Simulation summary

compound  symmetry  theory  remark  magnetic moment per atom [μ_B/atom]
In3Se4S  P3m1  r2SCAN+rVV10  the magnetic order is undecided  0.12
BiRhO  P4/nmm  r2SCAN+rVV10  -  0.00
CaNiO3  Pnma  r2SCAN  -  0.00
RbNdF4  R-3m  r2SCAN+U  4f moments left out  0.00
LiUN2  I41/amd  r2SCAN  -  0.00
Sr3TeSe2  Immm  r2SCAN+rVV10  -  0.00
GaVO4  C2221  r2SCAN  -  0.00
delafossite AgAlO2  R-3m  HSE06  -  0.00
Nb2O5  P21/c  r2SCAN  -  0.00
RbAlAs2S5  P1  r2SCAN  -  0.00
NaZn6TlGe8As16  P1  r2SCAN  -  0.00
KYCdSeS2  R3m  r2SCAN+rVV10  -  0.00